When rhombohedral C21H21OP (R3, #146) is calculated with r2SCAN+rVV10, the average net Bader charge per C atom is -0.13 e, the average net Bader charge per H atom is 0.06 e, the average net Bader charge per P atom is 3.09 e and the average net Bader charge per O atom is -1.53 e.
We ran DFT (r2SCAN) on orthorhombic Ga2InMg (Pmmn, #59) and found that its average net Bader charge per Mg atom is 1.51 e, its average net Bader charge per In atom is 0.04 e and its average net Bader charge per Ga atom is -0.77 e.
When orthorhombic PdMg4Y (Pmma, #51) is calculated with DFT (r2SCAN), the average net Bader charge per Y atom is 1.32 e, the average net Bader charge per Mg atom is 0.78 e and the average net Bader charge per Pd atom is -4.20 e.
We ran r2SCAN+U+rVV10 on cubic MoCuFr2Cl6 (Fm-3m, #225) and found that its average net Bader charge per Fr atom is 0.88 e, its average net Bader charge per Cu atom is 0.77 e, its average net Bader charge per Mo atom is 1.70 e and its average net Bader charge per Cl atom is -0.71 e.
When CaCeN2 (I41/amd) is calculated with DFT (r2SCAN), the average net Bader charge per Ca atom is 1.46 e, the average net Bader charge per Ce atom is 1.97 e and the average net Bader charge per N atom is -1.72 e.
We ran DFT (r2SCAN) on orthorhombic FrOH·H2O (Amm2, #38) and found that its average net Bader charge per Fr atom is 0.90 e, its average net Bader charge per O atom is -1.36 e and its average net Bader charge per H atom is 0.61 e.
We ran DFT (r2SCAN) on rhombohedral Sc3O3Se (R-3, #148) and found that its average net Bader charge per Sc atom is 1.86 e, its average net Bader charge per O atom is -1.40 e and its average net Bader charge per Se atom is -1.36 e.
We ran DFT (r2SCAN) on tetragonal Au9Pd2Mn (P4/mmm, #123) and found that its average net Bader charge per Mn atom is 1.11 e, its average net Bader charge per Pd atom is 0.06 e and its average net Bader charge per Au atom is -0.14 e.
We ran DFT (r2SCAN) on orthorhombic InOF (Pbcm, #57) and found that its average net Bader charge per In atom is 2.06 e, its average net Bader charge per O atom is -1.28 e and its average net Bader charge per F atom is -0.78 e.
When orthorhombic Tl4SeS2 (Cmcm, #63) is calculated with r2SCAN+rVV10, the average net Bader charge per Tl atom is 0.62 e, the average net Bader charge per Se atom is -0.69 e and the average net Bader charge per S atom is -0.89 e.
We ran r2SCAN+rVV10 on orthorhombic NiTaS5 (Cmcm, #63) and found that its average net Bader charge per Ni atom is 0.71 e, its average net Bader charge per Ta atom is 2.11 e and its average net Bader charge per S atom is -0.56 e.
When monoclinic BiPtBa (C2/m, #12) is calculated with r2SCAN+rVV10, the average net Bader charge per Ba atom is 1.30 e, the average net Bader charge per Pt atom is -0.90 e and the average net Bader charge per Bi atom is -0.40 e.
When Ca2ZnRhO6 (P21/c) is calculated with DFT (r2SCAN), the average net Bader charge per Ca atom is 1.61 e, the average net Bader charge per Zn atom is 1.42 e, the average net Bader charge per Rh atom is 1.96 e and the average net Bader charge per O atom is -1.10 e.
We ran DFT (r2SCAN) on Mn2CoRhAs2 (Pm) and found that its average net Bader charge per Mn atom is 0.92 e, its average net Bader charge per Co atom is 0.03 e, its average net Bader charge per Rh atom is -0.49 e and its average net Bader charge per As atom is -0.69 e.
We ran DFT (r2SCAN) on FePtSb4 (P2/m) and found that its average net Bader charge per Fe atom is 0.04 e, its average net Bader charge per Pt atom is -0.88 e and its average net Bader charge per Sb atom is 0.21 e.
We ran DFT (r2SCAN) on hexagonal Ni5Th3 (P-62m, #189) and found that its average net Bader charge per Th atom is 1.41 e and its average net Bader charge per Ni atom is -0.85 e.
When monoclinic C6H18F4GeP2 (P21/c, #14) is calculated with r2SCAN+rVV10, the average net Bader charge per Ge atom is 2.26 e, the average net Bader charge per C atom is -0.72 e, the average net Bader charge per P atom is 1.87 e, the average net Bader charge per H atom is 0.08 e and the average net Bader charge per F atom is -0.77 e.
When orthorhombic FeMnRb2Cl6 (Immm, #71) is calculated with r2SCAN+U+rVV10, the average net Bader charge per Rb atom is 0.88 e, the average net Bader charge per Mn atom is 1.47 e, the average net Bader charge per Fe atom is 1.38 e and the average net Bader charge per Cl atom is -0.77 e.
We ran r2SCAN+rVV10 on triclinic C10H16BrN2O2S4Sb (P-1, #2) and found that its average net Bader charge per N atom is -1.27 e, its average net Bader charge per H atom is 0.06 e, its average net Bader charge per Sb atom is 1.33 e, its average net Bader charge per C atom is 0.38 e, its average net Bader charge per O atom is -1.12 e and its average net Bader charge per S atom is -0.15 e.
When orthorhombic Bi2IrSc5 (Pnma, #62) is calculated with DFT (r2SCAN), the average net Bader charge per Sc atom is 1.42 e, the average net Bader charge per Ir atom is -3.27 e and the average net Bader charge per Bi atom is -1.92 e.
We ran r2SCAN+rVV10 on La3BiPN (P21/m) and found that its average net Bader charge per La atom is 1.68 e, its average net Bader charge per Bi atom is -1.64 e, its average net Bader charge per P atom is -1.73 e and its average net Bader charge per N atom is -1.67 e.
When monoclinic Nb2P4O15 (P21, #4) is calculated with DFT (r2SCAN), the average net Bader charge per Nb atom is 2.89 e, the average net Bader charge per P atom is 3.92 e and the average net Bader charge per O atom is -1.43 e.
When Lu3Ga5 (Pnma) is calculated with DFT (r2SCAN), the average net Bader charge per Lu atom is 1.50 e and the average net Bader charge per Ga atom is -0.90 e.
We ran DFT (r2SCAN) on monoclinic Al7Pd4Y3 (C2/m, #12) and found that its average net Bader charge per Y atom is 1.68 e, its average net Bader charge per Pd atom is -2.82 e and its average net Bader charge per Al atom is 0.90 e.
When tetragonal CuSrSi4O10 (P4/ncc, #130) is calculated with r2SCAN+U, the average net Bader charge per Sr atom is 1.69 e, the average net Bader charge per Cu atom is 1.27 e, the average net Bader charge per Si atom is 3.35 e and the average net Bader charge per O atom is -1.64 e.
When orthorhombic ScMnBa2S5 (Cmc21, #36) is calculated with r2SCAN+rVV10, the average net Bader charge per Ba atom is 1.48 e, the average net Bader charge per Mn atom is 1.22 e, the average net Bader charge per Sc atom is 1.86 e and the average net Bader charge per S atom is -1.21 e.
When Sc2Ti4Ge3C3 (C2/c) is calculated with DFT (r2SCAN), the average net Bader charge per Sc atom is 1.62 e, the average net Bader charge per Ti atom is 1.56 e, the average net Bader charge per Ge atom is -1.08 e and the average net Bader charge per C atom is -2.07 e.
When ilmenite-type NaNbO3 (R-3) is calculated with DFT (r2SCAN), the average net Bader charge per Na atom is 0.89 e, the average net Bader charge per Nb atom is 2.81 e and the average net Bader charge per O atom is -1.23 e.
When orthorhombic InPbI2Cl (Cmcm, #63) is calculated with r2SCAN+rVV10, the average net Bader charge per Pb atom is 1.11 e, the average net Bader charge per In atom is 0.72 e, the average net Bader charge per I atom is -0.56 e and the average net Bader charge per Cl atom is -0.72 e.
When Rh3IrGe4 (Pm) is calculated with DFT (r2SCAN), the average net Bader charge per Rh atom is -0.40 e, the average net Bader charge per Ir atom is -0.67 e and the average net Bader charge per Ge atom is 0.47 e.
When Mg14AgAl (P4/mmm) is calculated with DFT (r2SCAN), the average net Bader charge per Mg atom is 0.56 e, the average net Bader charge per Ag atom is -3.75 e and the average net Bader charge per Al atom is -4.14 e.
When ScMg2Cu (I4/mmm) is calculated with DFT (r2SCAN), the average net Bader charge per Sc atom is 1.30 e, the average net Bader charge per Mg atom is 0.44 e and the average net Bader charge per Cu atom is -2.19 e.